First-principles data

compound	space group	observed	functional	result
Cs2Ge4O7	P-3m1	-	HSE	computed bandgap energy 4.46 eV
Zr2Co3Ga4	Fmmm	-	r²SCAN	DOS at the Fermi level 0.59 per eV per atom
Al3Sr2Si	R-3m	-	r²SCAN	V/N 22.4 A^3/atom
ordered MgTe0.5Se0.5	R-3m	-	r²SCAN shifted to the HSE06 gap + SOC	computed energy difference ΔE (absorption onset minus band gap) 1.38 eV; direct absorption edge (α = 10 μm⁻¹) 3.68 eV; optical absorption coefficient for vertical transitions at a wavelength of 589 nm 0.62 per μm; maximum theoretical PV efficiency for a 0.5-micrometer-thick absorber (direct absorption only) 5.6 %
Sn2Rh4YCa	P-6m2	-	r²SCAN	tin electric field gradient (V_zz) 16.3 ×10²¹ V/m²; asymmetry parameter of the electric field gradient at Sn 0.00
FeCoAl2	P4/mmm	-	r²SCAN	minimum Co–Al interatomic distance 2.48 Å; minimum Fe–Al interatomic distance 2.48 Å
SnIn2I8	C2/m	-	r²SCAN+rVV10	computed smallest direct band-gap energy E_g,dir 1.96 eV; bandgap calculated with spin–orbit coupling (SOC) 1.60 eV
NaBr3	Pnma	-	r²SCAN + SOC	spin-orbit-induced spin splitting in the valence band 0.00 meV; valence-band spin-splitting constant 0.00 eV Å; conduction-band spin splitting 0.00 meV; conduction band spin splitting parameter α_c 0.00 eV Å
W3NpK2O12	R-3m	-	r²SCAN	hull distance 75 meV per atom; energy of cohesion 6.08 eV/atom; density 5.96 g/cc; ΔH_f (incl. SOC) -2.519 eV/atom
CuInS2	Pnma	CuInS2 (chalcopyrite, I-42d): density 4.71 g/cm³, bulk modulus 71.1 GPa	r²SCAN	G 30.0 GPa; Young's modulus of elasticity 79.7 GPa; Poisson's ratio (μ) 0.33; density 5.15 g/cc; bulk modulus 76.8 GPa; elastic anisotropy index Aᵁ 0.23
SnZnSrSe4	Ama2	-	r²SCAN+rVV10	electron density-of-states effective mass 1.2 mₑ; effective density of states in the conduction band at 300 K 3.3e+19 cm⁻³; energy distance from the lowest conduction band to the next 0.30 eV; valence-band hole effective mass 1.1 mₑ; density-of-states mass m_d* for holes 2.1 mₑ; effective density of states for holes at T = 300 K 7.6e+19 cm⁻³
KTeF5	Pbcm	-	r²SCAN	band gap E_g neglecting spin-orbit coupling (r2SCAN) 5.95 eV